First-principles data

cubic Cs₂YAgAt₆ in Fm3̄m, No. 225 | r2SCAN+rVV10 | cell volume per atom: 46.4 Å3/atom
V2Co9Zn in P4/mmm | r2SCAN meta-GGA | absorptive part of the interband relative permittivity at 0.5 eV: 68 | absorptive part of the interband relative permittivity at 0.75 eV: 55 | absorptive part of the interband relative permittivity at 1 eV: 54 | absorptive part of the interband relative permittivity at 1.25 eV: 53 | absorptive part of the interband relative permittivity at 1.5 eV: 48 | absorptive part of the interband relative permittivity at 2 eV: 39